Relaxed structures from a DFT study of interstitial H near the interface of amorphous Al2O3 on amorphous Si3N4

They can include metastable forms and reference structures, such as a clean host or a free molecule. Learned potentials proposed many of the starting structures, and made any amorphous part.

A periodic cell (Al52HN72O78Si54, charge +1), relaxed in r2SCAN:
257
Lattice="11 0 0 0 11 0 0 0 22.616" pbc="T T T"
Al 5.254 6.288 0.041
Si 0.878 6.207 0.13
Si 5.769 0.989 0.193
O 10.978 4.777 0.193
N 6.515 2.546 0.344
N 10.689 1.907 0.392
N 0.149 10.242 0.446
O 0.02 7.52 0.508
N 4.486 4.588 0.569
Si 10.146 8.894 0.709
Al 2.027 9.912 0.759
N 2.144 3.244 0.858
Si 3.122 1.797 1.013
Al 8.697 2.319 0.971
O 8.54 0.525 1.076
N 2.091 6.012 1.291
N 2.001 0.628 1.412
Si 5.516 3.471 1.39
Si 3.011 4.598 1.439
Si 3.202 7.306 1.428
N 6.934 9.09 1.364
Si 0.306 0.67 1.503
N 8.712 5.993 1.653
N 5.967 0.441 1.797
Si 7.472 10.652 1.977
N 4.811 6.914 2.109
N 2.489 8.694 2.068
N 9.522 8.974 2.259
N 4.211 2.179 2.391
N 6.361 4.483 2.486
Si 5.909 8.314 2.493
Si 8.663 7.462 2.599
N 8.819 3.121 2.674
Si 8.095 4.685 2.651
Si 4.86 0.315 3.098
N 10.949 0.323 3.136
N 3.578 4.623 3.141
Si 5.099 5.466 3.21
N 4.878 9.47 3.212
N 7.095 7.415 3.319
Si 3.224 9.272 3.496
Si 9.713 10.126 3.573
N 8.097 10.776 3.612
N 3.015 0.017 3.845
Si 3.399 3.028 3.766
N 1.745 2.515 3.945
Si 1.391 0.852 3.999
N 9.492 7.201 4.029
N 0.374 4.919 4.086
Si 8.884 3.099 4.431
N 8.43 4.955 4.436
N 5.636 0.757 4.528
Si 10.165 5.812 4.671
Si 7.264 6.43 4.718
N 5.684 5.721 4.799
Si 7.246 0.449 4.96
Si 0.737 3.58 4.965
N 2.747 8.841 5.117
N 10.076 9.505 5.136
N 7.708 2.196 5.285
N 4.072 2.821 5.354
N 10.271 2.793 5.473
N 1.232 0.229 5.606
Si 9.363 7.978 5.573
Si 2.799 10.534 5.601
Si 4.948 1.427 5.908
N 7.66 7.494 5.978
N 10.283 6.68 6.189
N 7.231 10.33 6.323
Si 10.925 10.431 6.321
Si 5.212 5.575 6.434
N 1.525 3.739 6.499
Si 2.955 7.862 6.487
N 3.871 0.317 6.623
Si 3.197 3.472 6.704
N 4.64 7.285 6.704
Si 7.217 2.936 6.8
N 9.78 0.52 7.006
N 3.802 4.99 7.055
Si 7.209 8.686 7.076
N 6.09 1.674 7.185
Si 10.068 2.182 7.162
N 6.305 4.412 7.238
N 1.859 6.752 7.224
Si 8.4 10.714 7.523
Si 0.18 6.513 7.564
N 8.817 9.016 7.65
N 0.479 9.454 7.603
N 8.659 2.906 7.807
N 3.206 9.022 7.82
N 3.527 2.551 8.123
Si 0.893 3.941 8.135
Si 3.562 0.861 8.231
Si 4.574 8.036 8.233
Si 2.945 5.864 8.251
N 0.281 2.39 8.46
N 10.706 5.085 8.465
N 6.206 8.452 8.546
Si 10.19 8.883 8.606
Si 1.848 9.681 8.628
N 2.074 0.348 8.807
Si 6.301 1.142 8.829
N 7.653 0.073 9.029
Si 6.07 4.096 9.029
N 10.704 7.387 8.953
N 2.166 4.614 9.066
N 4.805 0.507 9.377
N 3.833 6.916 9.376
Si 8.329 3.28 9.473
N 6.739 2.584 9.569
Si 3.286 3.45 9.599
N 7.543 4.852 9.552
Si 1.206 1.554 9.682
Si 10.6 6.06 9.949
N 4.692 4.337 9.988
N 9.942 9.81 9.963
Si 6.213 8.465 10.286
N 1.626 9.169 10.256
Si 8.411 10.352 10.427
N 2.358 2.468 10.629
Al 3.086 8.143 10.699
N 9.383 3.102 10.816
O 6.313 6.774 10.828
N 4.718 9.128 10.829
Si 7.69 5.776 10.88
O 9.232 6.247 10.91
N 0.296 0.852 10.973
Al 4.588 5.826 11.043
Si 0.323 10.062 10.956
Si 4.603 10.873 10.95
O 0.736 5.932 11.061
N 7.495 9.075 11.19
Si 9.863 1.623 11.564
N 8.669 0.46 11.662
O 3.263 0.123 11.921
O 3.448 6.926 11.938
N 5.692 0.458 12.13
Al 2.654 1.773 12.318
Al 9.236 4.018 12.431
O 7.675 4.987 12.398
O 0.008 9.601 12.427
O 4.973 5.173 12.769
Al 0.948 5.809 12.765
Al 7.37 0.328 12.888
Al 7.304 8.476 12.967
O 3.994 2.781 13.068
O 9.833 2.342 13.187
O 10.565 4.735 13.273
Al 5.364 1.79 13.44
O 1.989 4.449 13.351
Al 4.753 10.267 13.409
Al 4.301 7.284 13.472
O 6.161 7.253 13.464
O 1.43 1.714 13.721
O 1.152 7.206 13.702
Al 9.934 9.733 13.707
Al 6.497 5.489 13.771
O 8.884 8.273 13.78
O 7.103 1.797 13.925
Al 0.627 3.379 13.934
Al 3.693 4.409 13.926
O 3.932 8.888 13.928
O 6.62 9.861 13.891
O 8.746 10.916 14.25
O 4.486 0.62 14.491
O 3.803 6.166 14.743
Al 8.81 1.708 14.851
O 0.256 9.868 14.901
O 7.9 5.928 14.985
Al 0.862 8.204 15.01
Al 0.988 0.541 15.058
O 5.949 4.245 15.082
Al 8.813 7.393 15.36
O 8.773 3.405 15.512
O 3.391 3.675 15.645
Al 7.462 10.256 15.562
O 10.496 1.262 15.741
O 0.554 3.572 15.717
O 10.518 7.367 15.942
O 2.328 0.128 16.112
Al 7.463 4.537 16.113
Al 4.244 0.269 16.206
Al 3.083 6.77 16.197
O 2.172 8.282 16.182
O 8.103 8.742 16.31
O 8.157 0.853 16.443
O 6.02 10.698 16.444
Al 4.96 3.458 16.495
O 1.765 5.682 16.631
Al 10.071 3.539 16.705
Al 1.995 3.927 16.698
O 4.85 1.761 16.923
Al 0.168 6.28 17.174
Al 6.601 1.321 17.304
O 6.778 3.207 17.338
Al 2.327 9.705 17.256
Al 9.877 0.789 17.377
O 9.809 5.163 17.395
O 6.84 5.682 17.369
O 4.166 6.865 17.55
O 3.969 10.112 17.599
O 9.542 2.455 18.023
Al 5.891 6.992 17.99
O 4.501 4.177 18.058
O 9.535 10.158 18.083
Al 8.197 8.922 18.214
O 1.485 3.412 18.331
O 6.378 8.624 18.253
O 0.464 0.772 18.365
O 1.345 9.237 18.602
Al 5.412 10.085 18.622
Al 6.282 4.468 18.746
O 0.701 6.408 18.84
O 8.959 7.431 18.843
O 6.695 0.385 18.856
Al 3.814 6.162 19.227
Al 9.269 5.73 19.327
Al 10.969 10.246 19.276
Al 1.46 1.88 19.407
O 7.913 4.519 19.542
O 5.567 6.104 19.51
Al 9.089 3.14 19.573
Al 4.005 3.34 19.608
O 3.25 1.745 19.67
O 10.338 4.375 19.838
Al 1.302 7.782 19.837
Al 1.118 4.764 19.884
O 3.127 7.638 19.936
O 2.974 4.794 19.956
O 5.662 3.448 20.185
O 7.932 9.393 20.167
O 4.526 10.08 20.171
Al 7.846 0.297 20.321
O 9.735 0.248 20.444
O 10.88 8.76 20.416
O 8.011 2.112 20.501
Al 9.227 8.136 20.601
O 1.38 0.491 20.71
Al 3.31 0.276 20.915
O 1.083 3.127 20.951
H 6.771 5.913 21.07
O 9.185 6.401 21.094
O 1.186 6.28 21.168
Al 4.098 8.575 21.171
Al 7.029 3.479 21.386
Al 10.891 0.495 21.68
O 5.807 7.975 21.69
O 6.677 10.982 21.787
O 6.71 5.428 21.914
O 2.887 9.701 21.9
Al 7.066 9.157 22.118
O 8.892 8.743 22.287
N 4.123 1.187 22.372
O 8.63 3.731 22.381
O 3.701 7.313 22.48
Si 0.71 3.25 22.558
Al 9.069 5.407 22.564

A periodic cell (Al52HN72O78Si54, charge -1), relaxed in r2SCAN:
257
Lattice="11 0 0 0 11 0 0 0 22.616" pbc="T T T"
Si 0.858 6.214 0.145
Si 5.845 1.14 0.208
N 6.636 2.678 0.215
O 0.086 4.759 0.243
N 4.513 4.829 0.278
N 10.72 1.932 0.417
O 0.011 7.539 0.54
N 0.136 10.251 0.47
N 2.262 3.232 0.737
Si 5.996 4.199 0.746
Si 10.146 8.911 0.737
Al 2.009 9.918 0.769
Al 8.779 2.37 0.944
O 8.606 0.563 1.103
Si 3.169 1.762 1.056
N 2.184 6.037 1.178
Si 3.128 4.616 1.266
N 1.974 0.636 1.354
Si 3.289 7.321 1.42
N 6.901 9.126 1.374
Si 0.305 0.678 1.524
N 8.764 6.04 1.685
N 6.072 0.577 1.794
N 2.469 8.687 2.037
Si 7.5 10.697 1.975
N 6.417 4.65 2.342
N 9.501 8.998 2.28
N 4.679 6.998 2.401
N 4.043 1.895 2.538
Si 5.849 8.345 2.517
Si 8.644 7.498 2.628
N 8.825 3.159 2.677
Si 8.131 4.738 2.668
Si 4.891 0.412 3.031
N 3.649 4.492 2.971
N 4.826 9.591 3.123
N 10.916 0.336 3.157
Si 5.081 5.45 3.164
N 7.08 7.488 3.355
Si 3.184 9.297 3.465
Si 9.696 10.14 3.594
N 8.085 10.786 3.632
Si 3.365 2.946 3.713
N 2.848 10.961 3.902
N 1.681 2.517 3.972
Si 1.331 0.848 4.058
N 0.365 4.942 4.131
N 9.479 7.217 4.052
Si 8.855 3.103 4.432
N 5.607 0.731 4.54
N 8.417 4.971 4.451
Si 10.145 5.827 4.692
Si 7.218 6.432 4.711
N 5.682 5.633 4.788
Si 7.21 0.438 4.964
Si 0.706 3.578 4.977
N 2.745 8.805 5.121
N 10.042 9.508 5.164
N 7.678 2.194 5.29
N 4.02 2.797 5.346
N 10.232 2.799 5.492
Si 9.329 7.978 5.595
Si 2.722 10.505 5.596
N 1.169 0.258 5.691
Si 4.894 1.399 5.896
N 7.627 7.462 6.002
N 10.251 6.684 6.218
N 7.199 10.305 6.331
Si 5.194 5.529 6.419
Si 10.884 10.425 6.356
N 1.491 3.728 6.518
Si 2.949 7.836 6.483
N 3.822 0.284 6.621
Si 3.163 3.443 6.694
N 4.631 7.245 6.714
Si 7.181 2.911 6.806
N 9.735 0.507 7.043
N 3.78 4.958 7.055
Si 7.176 8.66 7.083
N 6.049 1.649 7.185
Si 10.035 2.17 7.169
N 1.842 6.733 7.239
N 6.28 4.386 7.263
Si 8.359 10.689 7.532
Si 0.163 6.499 7.578
N 0.452 9.428 7.622
N 8.787 8.992 7.657
N 8.624 2.886 7.822
N 3.192 8.981 7.842
N 3.491 2.526 8.126
Si 0.87 3.92 8.144
Si 3.531 0.832 8.222
Si 4.558 7.995 8.245
Si 2.928 5.835 8.252
N 0.253 2.372 8.474
N 10.685 5.066 8.478
N 6.187 8.416 8.563
Si 10.161 8.857 8.611
Si 1.83 9.646 8.637
N 2.051 0.316 8.821
Si 6.266 1.115 8.825
N 7.608 0.036 9.036
Si 6.043 4.066 9.042
N 10.678 7.366 8.971
N 2.144 4.594 9.077
N 4.773 0.479 9.375
N 3.819 6.876 9.391
Si 8.299 3.25 9.486
N 6.709 2.55 9.58
Si 3.26 3.425 9.599
N 7.511 4.818 9.585
Si 1.185 1.527 9.684
N 4.668 4.301 10.01
Si 10.58 6.037 9.96
N 9.915 9.792 9.961
Si 6.199 8.432 10.302
N 1.607 9.137 10.268
Si 8.385 10.328 10.427
N 2.33 2.45 10.633
Al 3.07 8.11 10.713
N 9.363 3.085 10.824
O 6.296 6.741 10.849
N 4.704 9.094 10.837
Si 7.672 5.742 10.911
O 9.212 6.218 10.926
Si 4.585 10.838 10.946
N 0.273 0.823 10.97
Si 0.296 10.035 10.953
Al 4.573 5.795 11.058
O 0.723 5.92 11.065
N 7.489 9.038 11.203
N 8.636 0.459 11.636
Si 9.845 1.598 11.555
O 3.244 0.107 11.89
O 3.441 6.893 11.957
N 5.687 0.406 12.125
Al 2.671 1.751 12.306
O 7.674 4.969 12.443
O 10.956 9.565 12.412
Al 9.229 3.983 12.453
O 4.969 5.159 12.804
Al 0.959 5.798 12.766
Al 7.374 0.276 12.881
Al 7.335 8.426 12.985
O 4.01 2.755 13.076
O 9.837 2.306 13.174
O 2.013 4.439 13.334
O 10.583 4.701 13.255
Al 5.367 1.74 13.435
Al 4.797 10.207 13.411
Al 4.302 7.24 13.5
O 6.167 7.226 13.471
O 1.453 1.685 13.693
O 1.166 7.207 13.679
Al 6.494 5.475 13.831
O 8.902 8.211 13.816
Al 9.975 9.656 13.759
O 7.105 1.743 13.912
Al 0.658 3.346 13.892
O 3.929 8.855 13.905
O 6.642 9.816 13.889
Al 3.7 4.391 13.952
O 8.772 10.862 14.228
O 4.486 0.566 14.469
Al 8.824 1.671 14.829
O 3.848 6.152 14.814
O 0.345 9.832 14.88
Al 1.025 0.517 15.044
Al 0.962 8.165 15.038
O 5.957 4.218 15.124
O 7.855 5.939 15.075
O 8.749 3.384 15.441
Al 8.864 7.357 15.425
Al 7.509 10.214 15.564
O 10.517 1.216 15.693
O 0.58 3.514 15.653
O 3.382 3.658 15.653
O 10.583 7.423 15.955
O 2.359 0.114 16.11
Al 4.272 0.224 16.19
Al 7.472 4.532 16.179
O 2.278 8.259 16.208
Al 3.171 6.726 16.325
O 8.16 8.731 16.337
O 8.189 0.832 16.414
O 6.051 10.66 16.398
Al 4.94 3.423 16.491
O 1.744 5.685 16.545
Al 10.081 3.594 16.586
Al 1.962 3.942 16.678
O 4.889 1.722 16.862
O 9.783 5.216 17.14
Al 0.154 6.324 17.237
Al 6.626 1.252 17.263
O 6.845 3.105 17.329
Al 2.36 9.7 17.267
Al 9.92 0.83 17.356
O 6.725 5.551 17.535
O 4.007 10.099 17.599
O 4.211 6.785 17.736
O 9.614 2.531 17.937
O 4.541 4.066 18.096
O 9.561 10.226 18.073
Al 8.267 8.915 18.232
O 1.44 3.446 18.293
O 6.393 8.596 18.279
O 0.479 0.833 18.369
Al 6.015 6.891 18.497
O 1.319 9.286 18.574
Al 5.439 10.057 18.645
Al 6.298 4.182 18.704
O 6.719 0.365 18.828
O 1.028 6.462 18.768
O 9.334 7.533 18.782
Al 3.562 6.262 19.324
Al 10.988 10.315 19.284
Al 1.444 1.952 19.417
Al 9.243 3.228 19.497
Al 8.851 5.922 19.477
H 7.345 6.733 19.508
O 7.85 4.395 19.636
O 3.226 1.824 19.707
Al 3.989 3.398 19.684
O 10.241 4.682 19.66
Al 1.026 4.873 19.876
Al 1.284 7.864 19.859
O 2.875 4.782 19.983
O 5.196 6.101 19.989
O 3.067 7.792 20.034
O 8.032 9.418 20.083
O 5.683 3.349 20.2
O 4.523 10.191 20.165
Al 7.925 0.285 20.273
O 8.184 2.079 20.345
O 9.797 0.234 20.469
O 10.95 8.86 20.489
Al 9.307 8.237 20.63
O 1.401 0.559 20.721
O 0.882 3.18 20.871
Al 3.324 0.375 20.95
Al 7.233 3.373 21.192
O 1.091 6.345 21.154
O 9.071 6.533 21.172
Al 4.109 8.734 21.196
O 5.895 8.124 21.467
Al 10.933 0.511 21.712
O 6.763 0.07 21.777
Al 5.296 6.333 21.837
O 2.896 9.81 21.919
O 6.827 5.285 22.237
Al 7.075 9.239 22.155
O 8.792 3.754 22.269
O 8.896 8.847 22.294
N 4.196 1.233 22.395
Al 8.69 5.505 22.546
O 3.909 7.466 22.51
Si 0.743 3.273 22.552

A periodic cell (Al52HN72O78Si54, charge -1), relaxed in r2SCAN:
257
Lattice="11 0 0 0 11 0 0 0 22.616" pbc="T T T"
Si 0.877 6.195 0.148
O 3.907 7.637 0.11
Si 5.82 1.135 0.215
N 6.592 2.677 0.201
O 0.105 4.742 0.222
N 10.722 1.934 0.385
N 0.108 10.242 0.436
N 4.495 4.827 0.499
O 0.014 7.531 0.484
Si 10.126 8.888 0.697
N 2.25 3.231 0.842
Si 5.982 4.167 0.817
Al 1.985 9.897 0.78
Al 8.786 2.376 0.926
O 8.599 0.565 1.09
Si 3.155 1.756 1.087
N 2.156 6.044 1.248
N 1.957 0.621 1.355
Si 3.086 4.615 1.405
N 6.871 9.118 1.377
Si 0.286 0.669 1.502
Si 3.22 7.347 1.56
N 8.748 6.042 1.661
N 6.072 0.582 1.802
Si 7.494 10.691 1.964
N 2.369 8.707 2.127
N 9.488 8.994 2.249
N 6.427 4.635 2.4
N 4.638 7.001 2.506
Si 5.822 8.347 2.545
N 4.04 1.893 2.562
Si 8.631 7.498 2.612
N 8.837 3.159 2.668
Si 8.144 4.739 2.668
Si 4.895 0.416 3.039
N 10.904 0.334 3.143
N 3.617 4.498 3.094
N 4.793 9.604 3.117
Si 5.073 5.434 3.213
N 7.075 7.489 3.359
Si 3.152 9.328 3.501
Si 9.692 10.132 3.575
N 8.081 10.774 3.622
Si 3.359 2.926 3.757
N 2.832 10.984 3.929
N 1.673 2.511 3.988
N 9.486 7.216 4.027
Si 1.31 0.851 4.062
N 0.376 4.941 4.125
Si 8.861 3.101 4.426
N 8.439 4.973 4.449
N 5.608 0.717 4.552
Si 10.154 5.827 4.677
Si 7.228 6.429 4.715
N 5.706 5.623 4.818
Si 7.216 0.432 4.96
Si 0.709 3.582 4.981
N 2.733 8.829 5.15
N 10.039 9.51 5.153
N 7.681 2.191 5.282
N 4.024 2.775 5.374
N 10.234 2.801 5.492
Si 9.34 7.975 5.568
Si 2.703 10.528 5.617
N 1.148 0.275 5.702
Si 4.9 1.381 5.912
N 7.645 7.465 5.998
N 10.266 6.692 6.199
N 7.203 10.304 6.331
Si 5.199 5.529 6.435
Si 10.871 10.425 6.357
N 1.496 3.734 6.521
Si 2.948 7.844 6.493
N 3.82 0.279 6.641
Si 3.167 3.442 6.707
N 4.629 7.247 6.716
Si 7.183 2.907 6.8
N 9.727 0.51 7.044
N 3.783 4.958 7.064
Si 7.188 8.662 7.08
N 6.058 1.642 7.193
Si 10.037 2.17 7.165
N 1.845 6.736 7.241
N 6.276 4.374 7.265
Si 8.353 10.695 7.538
Si 0.164 6.503 7.567
N 0.449 9.436 7.624
N 8.783 9.004 7.677
N 8.625 2.885 7.815
N 3.192 8.98 7.857
N 3.493 2.528 8.138
Si 0.871 3.925 8.143
Si 3.532 0.836 8.235
Si 4.56 7.998 8.244
Si 2.928 5.837 8.254
N 0.253 2.376 8.471
N 10.684 5.071 8.468
N 6.189 8.421 8.556
Si 10.162 8.863 8.616
Si 1.828 9.651 8.637
N 2.051 0.32 8.826
Si 6.27 1.121 8.835
N 7.612 0.046 9.045
Si 6.043 4.065 9.04
N 10.68 7.369 8.96
N 2.142 4.598 9.082
N 4.777 0.486 9.383
N 3.823 6.877 9.393
Si 8.302 3.254 9.475
N 6.713 2.556 9.588
Si 3.26 3.43 9.606
N 7.517 4.825 9.556
Si 1.185 1.534 9.68
Si 10.581 6.043 9.948
N 4.67 4.306 10.008
N 9.921 9.783 9.978
Si 6.201 8.44 10.291
N 1.607 9.142 10.267
Si 8.389 10.33 10.428
N 2.329 2.452 10.636
Al 3.071 8.121 10.704
N 9.366 3.084 10.811
O 6.3 6.749 10.835
N 4.707 9.1 10.835
Si 7.674 5.749 10.879
O 9.212 6.226 10.911
Si 4.59 10.844 10.95
N 0.274 0.829 10.963
Al 4.564 5.812 11.038
Si 0.307 10.045 10.956
O 0.723 5.931 11.055
N 7.487 9.045 11.193
N 8.648 0.452 11.645
Si 9.849 1.602 11.55
O 3.251 0.103 11.905
O 3.43 6.909 11.951
N 5.689 0.424 12.123
Al 2.671 1.753 12.307
Al 9.232 3.991 12.43
O 7.663 4.95 12.389
O 0.007 9.6 12.432
O 4.961 5.184 12.776
Al 0.956 5.8 12.753
Al 7.372 0.296 12.879
O 4.015 2.767 13.041
Al 7.324 8.443 12.967
O 9.844 2.313 13.166
O 10.579 4.707 13.238
O 2.007 4.44 13.318
Al 5.37 1.762 13.429
Al 4.782 10.231 13.412
Al 4.304 7.245 13.488
O 6.172 7.233 13.47
O 1.453 1.688 13.698
O 1.146 7.199 13.686
Al 9.962 9.69 13.732
Al 6.512 5.471 13.765
O 8.904 8.24 13.774
O 7.111 1.763 13.912
Al 0.649 3.354 13.89
Al 3.7 4.395 13.92
O 3.946 8.861 13.918
O 6.639 9.832 13.875
O 8.767 10.884 14.229
O 4.479 0.596 14.466
Al 8.84 1.676 14.831
O 3.819 6.154 14.787
O 7.945 5.896 14.933
O 0.296 9.837 14.902
Al 1.026 0.513 15.045
O 5.991 4.212 15.037
Al 0.905 8.172 15.027
Al 8.84 7.358 15.361
O 8.819 3.378 15.452
Al 7.494 10.234 15.547
O 3.417 3.644 15.603
O 10.529 1.23 15.703
O 0.591 3.551 15.65
O 10.544 7.359 15.937
O 2.362 0.098 16.099
Al 7.52 4.508 16.078
Al 4.277 0.244 16.194
O 2.214 8.26 16.192
Al 3.116 6.735 16.28
O 8.123 8.719 16.287
O 8.192 0.831 16.418
Al 5.005 3.431 16.439
O 6.046 10.695 16.375
Al 10.125 3.532 16.647
O 1.762 5.656 16.604
Al 2.02 3.903 16.663
O 4.889 1.743 16.875
Al 0.176 6.261 17.178
Al 9.918 0.776 17.35
Al 6.63 1.302 17.272
O 6.843 3.185 17.285
O 9.811 5.146 17.313
O 6.877 5.683 17.28
Al 2.36 9.688 17.269
O 4.162 6.885 17.643
O 4.004 10.115 17.607
Al 5.91 6.985 17.937
O 9.595 2.453 17.956
O 4.578 4.136 17.975
O 9.549 10.156 18.047
O 1.461 3.323 18.223
O 6.379 8.634 18.213
Al 8.2 8.928 18.202
O 0.478 0.756 18.35
O 1.335 9.248 18.584
Al 6.304 4.484 18.684
Al 5.416 10.076 18.678
O 6.701 0.378 18.826
O 0.709 6.446 18.824
O 8.962 7.43 18.809
Al 10.964 10.248 19.268
Al 1.479 1.894 19.379
Al 9.22 5.756 19.364
O 5.712 6.084 19.424
Al 9.19 3.146 19.499
Al 4.021 3.369 19.513
O 7.933 4.469 19.533
Al 3.924 6.261 19.498
O 3.272 1.78 19.655
O 2.93 4.793 19.733
O 10.363 4.434 19.767
Al 1.3 7.808 19.838
Al 1.125 4.832 19.907
O 3.11 7.779 19.983
O 5.681 3.463 20.128
O 7.965 9.426 20.088
O 4.53 10.169 20.208
Al 7.881 0.284 20.294
O 9.773 0.236 20.44
O 8.099 2.084 20.367
O 10.862 8.76 20.4
Al 9.198 8.164 20.589
O 1.395 0.549 20.697
O 1.105 3.167 20.918
Al 3.315 0.362 20.959
H 4.138 5.987 21.084
O 9.087 6.436 21.08
Al 7.162 3.42 21.179
O 1.202 6.302 21.166
Al 4.069 8.704 21.231
O 5.854 8.045 21.488
Al 10.923 0.515 21.681
O 6.731 0.053 21.791
O 2.831 9.797 21.899
Al 5.193 6.371 22.133
Al 7.024 9.207 22.152
O 8.746 3.76 22.263
O 6.762 5.286 22.276
O 8.851 8.764 22.276
N 4.168 1.217 22.414
Al 8.638 5.506 22.514
Si 0.793 3.266 22.559
